Computed values

HfTiN (Cmmm, #65), point defect Pb_Ti, 1 of 8 replaced by GGA-PBEsol -> mean density of states in a window of roughly ±0.4 eV centred on EF 0.520 states/eV per atom